Simulation summary

CH4N2O [P21212], at 1 GPa by rVV10 -> longest distance from O to its first shell of neighbours 1.271 Å, change in volume -7.454 %
Bi2GeO5 [Cmc21], -2.4% uniaxial strain along [010] by r²SCAN -> longest distance from O to its first shell of neighbours 2.776 Å, mean transverse strain 0.630 %
Bi$_{2}$InO$_{4}$F [C2/m], +0.8% equibiaxial strain in (001) by r²SCAN -> longest distance from O to its first shell of neighbours 2.489 Å, strain normal to the (001) plane -0.572 %
LaWO4 [C2/c], +1% biaxial strain in the (010) plane by r²SCAN -> longest distance from O to its first shell of neighbours 2.239 Å, strain normal to the (010) plane -1.159 %
β-WO$_{3}$ [Pbcn], at a pressure of 12 GPa by HSE -> longest distance from O to its first shell of neighbours 1.944 Å, change in volume -14.46 %
CuNbO$_{3}$ [P2$_{1}$/c], +2% equibiaxial strain in (001) by r²SCAN -> longest distance from O to its first shell of neighbours 2.178 Å, strain normal to the (001) plane -2.422 %
HfZr$_{2}$TiO$_{8}$ [C222] by GGA-PBEsol -> longest distance from O to its first shell of neighbours 2.166 Å
NiGeO$_{2}$ [P1], at a pressure of 6 GPa by GGA-PBEsol -> longest distance from O to its first shell of neighbours 2.168 Å, change in volume -11.03 %
C$_{4}$H$_{6}$N$_{4}$O$_{3}$Se$_{2}$ [P-1] by HSE06+D3 -> longest distance from O to its first shell of neighbours 1.612 Å
ZrMoWO8 [Cm], -1.5% uniaxial strain along [010] by GGA-PBEsol -> longest distance from O to its first shell of neighbours 1.815 Å, mean transverse strain 0.843 %
Mo$_{2}$O$_{2}$ICl$_{7}$ [P1], +0.75% equibiaxial strain in (100) by r2SCAN+rVV10 -> longest distance from O to its first shell of neighbours 1.699 Å, strain normal to the (100) plane -0.292 %
C8H6O4S2W [P-1] by HSE06+D3 -> longest distance from O to its first shell of neighbours 1.148 Å
karrooite (MgTi2O5) [Cmcm] by r²SCAN -> longest distance from O to its first shell of neighbours 2.195 Å
Ba2CuO3 [Immm], +3.6% biaxial strain in the (001) plane by r²SCAN -> longest distance from O to its first shell of neighbours 2.132 Å, strain normal to the (001) plane -2.481 %
montroydite (HgO) [Pnma], +1.5% uniaxial strain along [100] by r2SCAN+D3(BJ) -> longest distance from O to its first shell of neighbours 2.066 Å, mean transverse strain -0.693 %
Na5NpO6 [C2/m], +1.5% biaxial strain in the (100) plane by r²SCAN -> longest distance from O to its first shell of neighbours 2.049 Å, strain normal to the (100) plane -0.739 %
C6Cl4O2 [P21/c], -0.75% biaxial strain in the (001) plane by HSE06+D3 -> longest distance from O to its first shell of neighbours 1.212 Å
C5H6N2O4 [P-1], +2% biaxial strain in the (010) plane by HSE06+D3 -> longest distance from O to its first shell of neighbours 1.261 Å
SeO$_{2}$ [Pmc2$_{1}$], at a pressure of 2 GPa by HSE06+D3 -> longest distance from O to its first shell of neighbours 1.787 Å, change in volume -8.002 %
SrO2 [Pnma], +0.8% biaxial strain in the (001) plane by GGA-PBEsol -> longest distance from O to its first shell of neighbours 1.487 Å, strain normal to the (001) plane -1.198 %
Sr2TeSeV4O16 [C2/m], at 6 GPa by r²SCAN -> longest distance from O to its first shell of neighbours 1.747 Å, change in volume -11.81 %
C$_{7}$H$_{5}$Br$_{2}$NO$_{2}$ [P-1], at a pressure of 2 GPa by r2SCAN+D3(BJ) -> longest distance from O to its first shell of neighbours 1.003 Å, change in volume -10.56 %
Ba2HfBiO6 [P-1] by r²SCAN -> longest distance from O to its first shell of neighbours 2.233 Å
CO$_{2}$ [Pbcn], at a pressure of 1.5 GPa by HSE06+D3 -> longest distance from O to its first shell of neighbours 1.161 Å, change in volume -13.25 %